Simulation summary

- GeS2 glass, reaction S-S + H2O → S-OH + H-S of one molecule with one S-S bond, mean over 3 typical bonds: r2SCAN on r2SCAN+rVV10 geometries (remark: barely checked against measurements; a learned potential made the glass; probably about 0.2 eV too low, to judge by coupled cluster on molecules; many such bonds gave no path) transition state energy ETS (referenced to the free gas and pristine glass) 2.68 eV, E_act with respect to the molecule's most favorable state next to the bond 2.86 eV
- HfSiO4 glass, reaction Si-O + NH3 → Si-NH2 + H-O of one molecule with one Si-O bond, at one 1.59 Å bond picked as typical, with the attacked Si bonded to 4 O, and the leaving O to 1 Si and 1 Hf at an angle of 157° to the bond: r2SCAN+rVV10 (remark: barely checked against measurements; a learned potential made the glass; probably about 0.2 eV too low, to judge by coupled cluster on molecules; the search is unsure in glasses with a metal; the attacked bond doesn't fully break; a higher saddle may lie on the way) transition state energy ETS (referenced to the free gas and pristine glass) 1.51 eV
- amorphous organosilicate dielectric (SiCOH) with a CH2 bridge fraction of 0.25 (model composition Si32C16O48H32), reaction Si-O + CH3OH → Si-OCH3 + H-O of one molecule with one Si-O bond, at one 1.64 Å bond picked for a low transition state, with the attacked Si bonded to 3 O and 1 C, and the leaving O to 2 Si at an angle of 131° to the bond: r2SCAN+rVV10 (remark: barely checked against measurements; the glass is a bond-switching model; probably about 0.2 eV too low, to judge by coupled cluster on molecules; the highest of 2 saddles) transition state energy ETS (referenced to the free gas and pristine glass) 0.78 eV, E_act with respect to the molecule's most favorable state next to the bond 1.43 eV
- α-cristobalite SiO2(101) with 4.9 single silanols per nm², etch step (*NH)SiF2(CH3) + HF(g) + NH3(g) → *NH2 + NH3(g) + SiF3(CH3)(g) (HF breaking the last Si-N back bond, with NH3 as the proton's relay), 1.63 nm² cell: RPBE//r2SCAN+rVV10 (remark: r2SCAN+rVV10 missed its lab check on barriers; a lower path may exist) TS energy relative to isolated reactants -0.40 eV, reverse activation barrier with respect to the adsorbed final state 0.22 eV